## cubic Al (space group Fm-3m), cleavage along a (111) plane doped with Ti at Al sites, titanium sheet concentration 3.63/nm², equivalent to 1 in every 4 primitive planar cells, neutral supercell, split at an interlayer distance of 2.30 Å
r²SCAN results
energy per unit area to pull the two half-crystals rigidly apart by 2.2 Å: 1.915 J/m2
unrelaxed cleavage energy at full separation: 2.128 J/m2